Li2DyTmSe4 (P2/m) / DFT-r2SCAN / mh* (⊥ bc plane): 0.37 m_e / b-axis hole effective mass: 1.8 m_e / mh* along c: 1.8 m_e
Sr2YInS5 (Cmc21) / DFT-r2SCAN / mh* along c: 1.2 m_e / mh* along a: 1.4 m_e / b-axis hole effective mass: 4.3 m_e
Pd2AgLiF8 (Cmmm) / DFT-r2SCAN / b-axis hole effective mass: 1.5 m_e / mh* along a: 1.6 m_e / mh* along c: 9.6 m_e
C8H6AgF6N4P (Fdd2) / r²SCAN+rVV10 / mh* along a: 3.7 m_e / mh* along c: 7.2 m_e / b-axis hole effective mass: 21 m_e
CuCsCl2F (Fmmm) / r²SCAN+rVV10 / mh* along a: 0.41 m_e / b-axis hole effective mass: 1.2 m_e / mh* along c: 9.2 m_e
CaLaO2(O2) (Cm) / DFT-r2SCAN / hole eff. mass (20° from ab-plane normal): 1.5 m_e / hole effective mass at 20° from the a axis: 3.9 m_e / b-axis hole effective mass: 5.7 m_e
Ca5Ge2As6 (Pbam) / DFT-r2SCAN / mh* along c: 0.16 m_e / b-axis hole effective mass: 1.6 m_e / mh* along a: 3.8 m_e
Sr6Br7Cl5 (Amm2) / r²SCAN+rVV10 / b-axis hole effective mass: 2.7 m_e / mh* along c: 6.3 m_e
NaLiMn2Br6 (R3) / r²SCAN+U+rVV10 / basal-plane hole effective mass: 4.0 m_e / mh* along c: 2.9 m_e
TlPuHF6 (P1) / DFT-r2SCAN / hole mass 9° off [011]: 1.9 m_e / hole effective mass at 4° from the a axis: 5.9 m_e
Dy6SeO12 (R-3) / DFT-r2SCAN / basal-plane hole effective mass: 2.9 m_e / mh* along c: 8.1 m_e
Nd(NO3)3·6H2O (P-1) / r²SCAN+rVV10 / hole mass 3° off [1−10]: 17 m_e
TlCs4F5 (I4) / DFT-r2SCAN / basal-plane hole effective mass: 24 m_e / mh* along c: 1.2 m_e
NH4FrF2 (Pnma) / DFT-r2SCAN / b-axis hole effective mass: 3.4 m_e / mh* along a: 6.7 m_e / mh* along c: 13 m_e
Bi2S3 (R-3c) / r²SCAN+rVV10 / basal-plane hole effective mass: 0.27 m_e / mh* along c: 0.78 m_e
Rb3Pb2I2Br5 (I4/mmm) / r²SCAN+rVV10 / basal-plane hole effective mass: 0.24 m_e
Rb4Cd2PbGe (Amm2) / DFT-r2SCAN / b-axis hole effective mass: 0.74 m_e / mh* along a: 1.3 m_e / mh* along c: 3.4 m_e
Na2PaMoO6 (C2/m) / DFT-r2SCAN / b-axis hole effective mass: 4.6 m_e / mh* along c: 6.7 m_e
AlNi2Hf2Sb (I-42d) / DFT-r2SCAN / basal-plane hole effective mass: 1.2 m_e / mh* along c: 1.6 m_e
PmPr2Tl3S6 (C2/m) / r²SCAN+rVV10 / effective hole mass along the ab-plane normal: 0.23 m_e / b-axis hole effective mass: 0.49 m_e / mh* along a: 0.49 m_e
MgBaRb2Cl6 (P2_1/c) / r²SCAN+rVV10 / b-axis hole effective mass: 12 m_e / hole effective mass at 2° from the a axis: 16 m_e / hole eff. mass (2° from ab-plane normal): 23 m_e
GaTl3Na2Br6 (C2/m) / r²SCAN+rVV10 / b-axis hole effective mass: 0.37 m_e / mh* along c: 0.38 m_e / mh* (⊥ bc plane): 43 m_e
LaCs3F7 (Cm) / DFT-r2SCAN / mh* along a: 1.4 m_e / effective hole mass along the ab-plane normal: 21 m_e / b-axis hole effective mass: 29 m_e
FeCuCsF6 (P1) / r²SCAN+U / [101] hole mass: 9.1 m_e
Ag2FrBr3 (Cmcm) / r²SCAN+rVV10 / mh* along a: 1.9 m_e / b-axis hole effective mass: 2.2 m_e / mh* along c: 4.7 m_e
C11H20N2O2 (Pc) / r²SCAN+rVV10 / m* of holes at 3° from the c-axis: 5.4 m_e / hole effective mass at 3° from the a* axis: 22 m_e / b-axis hole effective mass: 30 m_e
TaPuCe2N6 (P2_1/c) / DFT-r2SCAN / b-axis hole effective mass: 1.9 m_e / hole effective mass at 11° from the a axis: 2.3 m_e / hole eff. mass (11° from ab-plane normal): 3.9 m_e
C14H10F6N2 (P-1) / r²SCAN+rVV10 / effective hole mass along a direction 10 degrees from the crystallographic b axis: 12 m_e / hole effective mass at 25° from the a* axis: 37 m_e / hole eff. mass (13° from ab-plane normal): 47 m_e
PbSr2Se3 (Immm) / r²SCAN+rVV10 / b-axis hole effective mass: 0.17 m_e / mh* along c: 3.3 m_e / mh* along a: 9.2 m_e
SrSe3 (Pc) / r²SCAN+rVV10 / hole effective mass at 3° from the a axis: 0.19 m_e / hole eff. mass (3° from ab-plane normal): 1.2 m_e / b-axis hole effective mass: 1.3 m_e
C10H13AgO2S2 (P-1) / r²SCAN+rVV10 / mh* along a: 0.72 m_e / hole mass 12° off the (010) normal: 22 m_e
CaKH3 (Pnma) / DFT-r2SCAN / mh* along a: 15 m_e / b-axis hole effective mass: 21 m_e / mh* along c: 26 m_e